{"formula": "elpasolite Cs2NaScF6", "xc": "DFT-r2SCAN", "centre of the filled Cs p states [eV]": -3.97}